Simulation summary

Crystal & Symmetry & Method & Result \\
\hline
NiAsO2 & R-3m & r2SCAN+U & magnetization M 0.4 μB/atom \\
C6H4Ag2N4 & P21/c & r2SCAN+rVV10 & main component V_zz of the EFG tensor at Ag -25.2 ×10²¹ V/m²; electric field gradient asymmetry η at the silver nucleus 0.20 \\
CsCuZrS3 & Cmcm & r2SCAN with spin–orbit coupling & energy separation of the spin-split valence bands 0.00 meV; valence-band spin-splitting coefficient α 0.00 eV Å; SOC-induced conduction-band spin splitting 0.00 meV; linear spin-splitting coefficient of the conduction band 0.00 eV Å \\
ScZrZn & Cmcm & r2SCAN & free-carrier plasma frequency 2.72 eV; root mean square (RMS) electron velocity on the Fermi surface 2.92 ×10⁵ m/s; ρλ 21.4 ×10⁻¹⁶ Ω m²; lowest free-carrier plasma energy 2.04 eV; plasma frequency along the direction where it is highest 3.61 eV; best-axis ρλ 12.8 ×10⁻¹⁶ Ω m² \\